r²SCAN with hybrid band edges run on interface between amorphous Ca0.7Hf0.3O1.3 and GaN (remark: a learned potential made the glass; this method failed a lab check: barrier for electrons) finished: conduction band offset (CBO, Ca0.7Hf0.3O1.3 minus GaN) = 1.597 eV
r²SCAN+rVV10 with HSE06 band edges run on Rh(111) in contact with SnO2(110) finished: Schottky barrier Φ_n = 0.15 eV
r²SCAN with HSE06 band edges run on NiB/6H-SiC(0001) stack (remark: this method failed its lab check) finished: Schottky barrier Φ_n = 1.50 eV, Schottky barrier Φ_p = 1.40 eV
r²SCAN with HSE06 band edges run on Pt2Si on BAs(001) (remark: this method failed a lab check: a barrier's change between two contacts on one III–V crystal; this method failed a lab check: a barrier's change between two nitrides or other such compounds on Si or Ge) finished: Schottky barrier Φ_n = 1.31 eV, Schottky barrier Φ_p = 0.45 eV
r²SCAN with HSE06 band edges run on Pd5B2/AlGaAs2(001) stack (remark: this method failed its lab check) finished: Schottky barrier Φ_n = 1.02 eV, Schottky barrier Φ_p = 0.72 eV
r²SCAN with HSE06 band edges run on Hf2Ni/AlGaN2(000-1) stack (remark: this method failed its lab check) finished: Schottky barrier Φ_n = 0.93 eV, Schottky barrier Φ_p = 3.26 eV
r²SCAN with HSE06 band edges run on Ca2N/3C-SiC(110) stack (remark: this method failed its lab check) finished: Schottky barrier Φ_n = 0.56 eV, Schottky barrier Φ_p = 1.66 eV
r²SCAN+rVV10 with HSE06 band edges run on Ti3Al(10-10)/ZrSiO4(110) contact (remark: this method failed a lab check: a barrier's change between two metals on one substrate) finished: Schottky barrier Φ_n = 1.47 eV, Schottky barrier Φ_p = 5.02 eV